First-principles data

* ordered BiSbS1.5Se1.5 in #1: SevenNet-0+D3(BJ) (machine-learned potential) mean atomic volume 25.9 Å³/atom
* MgGaN in #129: PET-OMat-S (machine-learned potential) mean atomic volume 13.0 Å³/atom